First-principles data

* pristine TiN(100), reaction [C2H2N3]* + MoO2Cl2 → Cl* + [C2H2N3]MoO2Cl* at a full inhibitor layer of 1,2,4-triazole (bound by triazole → C2H2N3* + ½ H2; 5.6 per nm²), less one molecule per cell,, 1.78 nm² supercell: r2SCAN+rVV10 q_Bader of the reacting Ti atom at the transition state 1.93 e, q_Bader of the reacting N atom at the transition state -0.85 e, q_Bader of the reacting Mo atom at the transition state 2.27 e, q_Bader of the reacting Cl atom at the transition state -0.63 e